Calculated properties

* MgHgSiGeAs4 (space group No. 82): PBEsol elastic Debye temperature 261.7 K
* SrCa2SiCl2 (space group No. 71): rVV10 elastic Debye temperature 285.1 K
* calcium tungstate (space group No. 13): PBEsol elastic Debye temperature 336.0 K; vs measured: CaWO4 (tetragonal, I41/a): Debye temperature 349.5 K (293 K, from elastic constants, Hill average of single-crystal elastic constants)
* WIr (space group No. 123): r²SCAN elastic Debye temperature 422.8 K
* NaBiTe2 (space group No. 160): PBEsol elastic Debye temperature 149.8 K
* RbKPdCl4 (space group No. 47): PET-MAD-S 1.6 (machine-learned potential) elastic Debye temperature 205.4 K
* Ge4SSeTe2 (space group No. 160): rev-vdW-DF2 elastic Debye temperature 227.8 K
* YNi4Ge (space group No. 65): HSE06 elastic Debye temperature 403.8 K
* CsKLi2Sn2S4 (space group No. 8): PET-OMAD-S (machine-learned potential) elastic Debye temperature 183.6 K
* LaPd2Pt2Ag (space group Imm2): PBEsol elastic Debye temperature 273.9 K
* Ru2GeZn (space group P4/mmm): PBEsol elastic Debye temperature 422.6 K
* BaInPdCd (space group No. 160): HSE06 elastic Debye temperature 178.2 K